Po3TeSe8 (#5); PET-MAD-S 1.6+D3(BJ) (machine-learned potential); formation enthalpy -0.02 eV/atom
TaTiGe (#139); r2SCAN meta-GGA; formation enthalpy -0.48 eV/atom
FrCsAgGaCl6 (#216); r2SCAN meta-GGA; formation enthalpy -1.61 eV/atom
Pb3Sn2SeTe4 (#107); r2SCAN meta-GGA; formation enthalpy -0.43 eV/atom
InAl4N3As2 (#119); r2SCAN meta-GGA; formation enthalpy -0.76 eV/atom
BaVZnF6 (#149); DFT-LDA; formation enthalpy -3.00 eV/atom
Ta2RhCu (P4/mmm); DFT (PBEsol); formation enthalpy -0.14 eV/atom
cadmium cyanamide (#119); RPA@r²SCAN; formation enthalpy 0.18 eV/atom
Cs2SnCl4Br2 (#12); DFT (PBEsol); formation enthalpy -1.51 eV/atom
Rb2Ag2ThO4 (#12); r2SCAN meta-GGA; formation enthalpy -1.87 eV/atom
Mg2Pb3S3Se2 (#166); HSE06 hybrid DFT; formation enthalpy -0.89 eV/atom
SrCaAgBi (#216); MACE-MPA-0 (machine-learned potential); formation enthalpy -0.61 eV/atom
Bi2Se5 (#43); optB88-vdW (remark: doubtful: it includes the strain energy of another functional's geometry); formation enthalpy -0.11 eV/atom
Sr2La2O2S3 (C2/m); DFT (PBEsol); formation enthalpy -2.60 eV/atom
HfNbPd (#129); optB88-vdW; formation enthalpy -0.46 eV/atom
Pt8Pd2ZnHg (#139); MACE-MPA-0 (machine-learned potential); formation enthalpy -0.07 eV/atom
Lu2PdZnO6 (R-3); WC; formation enthalpy -2.14 eV/atom
ZrZnGa2 (#123); DFT (PBEsol); formation enthalpy -0.54 eV/atom
3R beta-CuCNS (#160); RPA@r²SCAN; formation enthalpy 0.13 eV/atom
LaAuTe (#129); WC (remark: doubtful: it includes the strain energy of another functional's geometry); formation enthalpy -1.08 eV/atom
InGa3Al2N6 (#21); PET-OMAD-S+D3(BJ) (machine-learned potential); formation enthalpy -0.83 eV/atom
vacancy-ordered double perovskite cesium hafnium bromide (#225); DFT (PBEsol); formation enthalpy -1.84 eV/atom; vs experiment: formation enthalpy -1793 kJ/mol (298 K)
HfMo3S5Te3 (#156); r2SCAN meta-GGA (remark: doubtful: it includes the strain energy of another functional's geometry); formation enthalpy -0.77 eV/atom
Lu3SnC (Pm-3m); LAK; formation enthalpy -0.68 eV/atom
InAlSb2 (R3m); DFT-LDA (remark: doubtful: it includes the strain energy of another functional's geometry); formation enthalpy -0.09 eV/atom
MgAg2Sn (#123); SevenNet-l3i5 (machine-learned potential); formation enthalpy -0.12 eV/atom
Pb3MgSe2Te2 (#160); mBEEF (remark: doubtful: it includes the strain energy of another functional's geometry); formation enthalpy -0.59 eV/atom
AlB2-type NbB2 (P6/mmm); HSE06 hybrid DFT (remark: doubtful: it includes the strain energy of another functional's geometry); formation enthalpy -0.81 eV/atom; vs experiment: formation enthalpy -60 kcal/mol (298 K)
ZrNb2ReS8 (#156); r²SCAN+D3(BJ); formation enthalpy -1.15 eV/atom
NaLaHfSnO6 (R3); DFT (PBEsol); formation enthalpy -2.74 eV/atom
Sr2AgSn3 (#8); MACE-MPA-0 (machine-learned potential); formation enthalpy -0.51 eV/atom
YHfNi (#129); DFT-LDA (remark: doubtful: it includes the strain energy of another functional's geometry); formation enthalpy -0.32 eV/atom